{"compound": "WCu2Ni", "space_group": "Pmmm", "method": "HSEsol+SOC", "calculated band gap [eV]": 0.00}
{"compound": "trigonal Nb₃ZrS₅Te₃", "space_group": "P3m1, no. 156", "method": "PBEsol+DMFT", "calculated band gap [eV]": 0.00}
{"compound": "orthorhombic Hf₄AuZn", "space_group": "Cmmm, no. 65", "method": "HISS", "calculated band gap [eV]": 0.00}
{"compound": "GaGe2Sb", "space_group": "I-42d", "method": "HISS", "remark": "doubtful", "calculated band gap [eV]": 0.75}
{"compound": "cubic ScAgZn₂", "space_group": "F4̄3m, no. 216", "method": "MS-B86bl", "calculated band gap [eV]": 0.00}
{"compound": "monoclinic CsRb₂InBr₃Cl", "space_group": "Pm, no. 6", "system": "(001) biaxial strain, ε∥ = +1.6%, ε⊥ = 0", "method": "DFT (r2SCAN)", "calculated band gap [eV]": 3.61}
{"compound": "monoclinic Be₂Zn₃CdSe₂Te₄", "space_group": "C2, no. 5", "system": "-2% [100] uniaxial strain", "method": "hybrid DFT (HSE06)", "calculated band gap [eV]": 2.12}
{"compound": "LaAg3Si2", "space_group": "Cmmm", "method": "SOGGA", "calculated band gap [eV]": 0.00}
{"compound": "tetragonal TiNbWAl", "space_group": "P4mm, no. 99", "system": "P = 5 GPa", "method": "HISS+SOC", "calculated band gap [eV]": 0.00}
{"compound": "cubic strontium metasilicate", "space_group": "Pm3̄m, no. 221", "system": "+1.5% [110] uniaxial strain", "method": "DFT (r2SCAN)", "calculated band gap [eV]": 3.51}
{"compound": "orthorhombic Nb₂PtSi₂", "space_group": "Immm, no. 71", "method": "DFT-LDA", "calculated band gap [eV]": 0.00}
{"compound": "rhombohedral InRhF₆", "space_group": "R3̄, no. 148", "method": "hybrid DFT (HSE06)", "calculated band gap [eV]": 3.84}
{"compound": "TiSnS4", "space_group": "P-3m1", "system": "+2.25% biaxial strain in the (0001) plane, other dimensions held", "method": "HSE06+D3(BJ)", "calculated band gap [eV]": 1.28}
{"compound": "monoclinic GaSn₂", "space_group": "C2/m, no. 12", "method": "HISS", "calculated band gap [eV]": 0.00}
{"compound": "tetragonal CaRu₂GeAs", "space_group": "I4mm, no. 107", "method": "DFT-LDA", "calculated band gap [eV]": 0.00}
{"compound": "orthorhombic In₃AlNAs₃", "space_group": "Pmm2, no. 25", "system": "P = 2 GPa", "method": "hybrid DFT (HSE06)", "remark": "doubtful", "calculated band gap [eV]": 0.25}
{"compound": "rhombohedral Al₄PAs₂Sb", "space_group": "R3m, no. 160", "system": "uniaxially strained by +3% along [0001], zero transverse strain", "method": "hybrid DFT (HSE06)", "calculated band gap [eV]": 1.00}
{"compound": "SrMgZnIn2", "space_group": "I-4m2", "method": "DFT (PBEsol)", "calculated band gap [eV]": 0.00}
{"compound": "monoclinic LuYO₃", "space_group": "P2₁/m, no. 11", "method": "DFT (r2SCAN)", "calculated band gap [eV]": 2.69}
{"compound": "trigonal Co₂Zn₂Ge", "space_group": "P3̄m1, no. 164", "system": "-2.4% [112̄0] uniaxial strain", "method": "HISS", "calculated band gap [eV]": 0.00}
{"compound": "trigonal HfRePtSe₆", "space_group": "P3m1, no. 156", "method": "DFT-LDA", "calculated band gap [eV]": 0.00}
{"compound": "trigonal MgZn₃Se₄", "space_group": "P3m1, no. 156", "system": "using the MgZn₃S₄ cell parameters", "method": "revM11", "calculated band gap [eV]": 7.91}
{"compound": "rhombohedral Sr₃TaVO₈", "space_group": "R3m, no. 160", "method": "hybrid DFT (HSE06)", "calculated band gap [eV]": 5.53}
{"compound": "tetragonal NbVF₆", "space_group": "I4/mmm, no. 139", "system": "+0.5% [110] uniaxial strain", "method": "DFT-LDA", "calculated band gap [eV]": 0.00}